{"formula": "pristine am-InGaZnO₄ surface", "case": "surface Ga atom (bonded to 3 O, and to C of the adsorbate; 1.8 Å below the adsorbate-free surface's top heavy atom) beside intact adsorbed C2H4, surface concentration Γ = 0.86 nm⁻²", "xc": "PBEsol ΔSCF on r2SCAN+rVV10 geometries", "remark": "its lab check passed, but had no case like this; one small patch, and a learned potential made the glass; its calibration, in a metal, may not carry over; a bond of the surface opens", "Ga 2p3/2 XPS binding energy referred to the vacuum level of the surface before adsorption and calibrated to a single measured peak [eV]": 1122.53}